zinc-blende BeS (F-43m) (-3% uniaxial strain along [001], other dimensions held) was studied in PBE0@PBE, where its calculated energy gap equals 4.5 eV. When unstrained BeS (F-43m) is measured, the band gap is 5.5 eV. Within r²SCAN+rVV10, NbSn2S6 (P-3m1) (at 4 GPa) is found to have a calculated energy gap of 0.0 eV. Within HSE06, InAl3P4 (R3m) (+1.5% biaxial strain in the (10-10) plane) is found to have a calculated energy gap of 1.8 eV. Within PBEsol, an ultrathin sheet of GeSb2Te4 (GST124) is found to have a calculated energy gap of 0.4 eV. Pb2HfTiO6 (Pmm2) (-0.8% biaxial strain in the (001) plane) was studied in PBE, where its calculated energy gap equals 2.4 eV. Within HSE06@PBE, K2Hg3Ge2S8 (C2) (+3% uniaxial strain along [100], other dimensions held) is found to have a calculated energy gap of 2.4 eV. When unstrained K2Hg3Ge2S8 (monoclinic, C2) is measured, the band gap is 2.7 eV. Within HSE06@PBE, Hf2S3O (P2_1) (+2.4% biaxial strain in the (001) plane, other dimensions held) is found to have a calculated energy gap of 2.4 eV. In6GaSb2As5 (R3m) was studied in PBEsol, where its calculated energy gap equals 0.0 eV.